DFT results

[HSE12s] monoclinic BiBaO3 [C2/m, No. 12]: calculated Eg (direct) = 2.221 eV
[HSE06] Sr6S5Se [C2/m, No. 12]: wavenumber of the lowest-lying optical phonon at the Brillouin zone centre (negative if imaginary) = 95.73 cm-1
[SCAN+rVV10] NiCu2Al [I4/mmm]: D(E) averaged from about 0.2 eV below to about 0.2 eV above EF = 0.398 states/eV per atom, mean magnitude of the group velocity on the Fermi surface = 7.365 10⁵ m/s
[r2SCAN+rVV10] Zn4SeS2Te [Pmm2, No. 25]: electron effective mass = 0.31 m_0
[WC] CuNiTe [F-43m, No. 216]: formation energy from the elements = -0.11 eV/atom
[r²SCAN] GeSiC [Imm2, No. 44]: wavenumber of the lowest-lying optical phonon at the Brillouin zone centre (negative if imaginary) = 133.9 cm-1
[HSE06] B19 PtV [Pmma, No. 51]: D(E) averaged from about 0.2 eV below to about 0.2 eV above EF = 0.746 states/eV per atom, mean magnitude of the group velocity on the Fermi surface = 4.168 10⁵ m/s
[PET-OMat-S+D3(BJ) (machine-learned potential)] GaInTe2 [P3m1, No. 156], +2.4% isotropic strain within the (0001) plane: mean atomic volume = 33.4 Å³ per atom